Computed values

[r2SCAN+rVV10] C7H7KO6S (#2), (0 0 1) surface, outermost layer 2 O, subsurface K, from the bulk band edges: E_vac − E_VBM = 6.41 eV
[r²SCAN] HfO2 (hafnium dioxide) (#29), migration of the tin interstitial, polar orthorhombic, charge state +4 (remark: r2SCAN's barrier changed by +0.41 eV from the smaller supercell to the larger, so it may not be converged in the cell's size): barrier to migration in the [0 0 1] direction = 2.48 eV, upper-bound migration barrier for 2D percolation within the (0 1 0) plane = 2.68 eV, upper bound on the 3D migration barrier = 3.33 eV